Computed values

Q: What does PBEsol give for the (110) face of PuBi (Fm-3m, #225) (13.4 Å film) (remark: not the ground state)?
A: The density of states N(E) averaged over approximately EF ± 0.2 eV is 5.290 states/eV per atom, the spin polarization ratio near the Fermi energy is 93.76 % and the maximum spin magnetic moment on a single atom is 5.149 μ_B.

Task: estimate the r2SCAN result for the (010) surface of PdAu2Sn4 (C2/m) (4.2 Å film).
Answer: density of states N(E) averaged over approximately EF ± 0.2 eV 0.526 states/eV per atom